At the r²SCAN+rVV10 level, hexagonal SnGaNi6 (P-6m2) shows an E_f of -0.19 eV/atom.

At the r2SCAN meta-GGA level, orthorhombic Ga4ZnCoLu (Pmm2) shows an E_f of -0.40 eV/atom.

At the r²SCAN+rVV10 level, KSi2N3 (Cmc21) shows an E_f of -1.19 eV/atom.

According to HSE06 hybrid DFT, orthorhombic W2LuRbO8 (Pbcn) has an E_f of -2.55 eV/atom.

According to r²SCAN+rVV10, trigonal PdAg2Br6 (P-31m) has an E_f of -0.35 eV/atom.

According to HSEsol, orthorhombic BaNaCsBr4 (Pnma) has an E_f of -2.01 eV/atom.

At the r2SCAN meta-GGA level, Na2BaRuO5 (I4/mcm) shows an E_f of -1.61 eV/atom.

According to r²SCAN+U, monoclinic MoSmO4 (C2/c) has an E_f of -2.78 eV/atom.

According to r2SCAN meta-GGA, LiMg24Zr4 (I-43m) has an E_f of 0.07 eV/atom.

According to r²SCAN+rVV10, ThCl2F2 (I4/m) has an E_f of -3.51 eV/atom.

At the DFT (PBE) level, orthorhombic CeBC3 (Amm2) shows an E_f of -0.20 eV/atom.

At the r²SCAN+rVV10 level, rhombohedral Lu3CsAs2Se2 (R-3m) shows an E_f of -1.83 eV/atom.

According to r2SCAN meta-GGA, hexagonal titanium monoxide (P-62m) has an E_f of -2.80 eV/atom. Experiment gives TiO (phase not stated) a formation enthalpy of -520 kJ/mol.

At the HSE06 hybrid DFT level, orthorhombic-I zirconium dioxide shows an E_f of -3.58 eV/atom. As measured, ZrO2 (phase not stated) has a formation enthalpy of -258.2 kcal/mol (298 K).

According to r²SCAN+rVV10, Ba3P14 (P-1) has an E_f of -0.55 eV/atom.

According to r2SCAN meta-GGA, Li4Pt3O8 (P4332) has an E_f of -1.27 eV/atom.

According to DFT (PBE), NiB (I41/amd) has an E_f of -0.23 eV/atom. Experiment gives NiB (orthorhombic, Cmcm) a formation enthalpy of -46.4 kJ/mol (298 K).

At the r2SCAN meta-GGA level, orthorhombic Be2Pt (Fddd) shows an E_f of -0.66 eV/atom.

At the LAK level, orthorhombic Na2KP (Pmmn) shows an E_f of -0.42 eV/atom.

According to r2SCAN meta-GGA, rhombohedral RhLaTe (R3m) has an E_f of -1.27 eV/atom.

At the vdW-DF-cx level, monoclinic TlBSe2S (Cc) shows an E_f of -0.32 eV/atom.

According to r²SCAN+U, monoclinic iron(III) niobate (C2/m) has an E_f of -2.44 eV/atom.

At the r2SCAN meta-GGA level, CaCr2Te4 (Fd-3m) shows an E_f of -0.73 eV/atom.

At the DFT (PBEsol) level, monoclinic Cu3Ca2O6 (P2/m) shows an E_f of -1.52 eV/atom.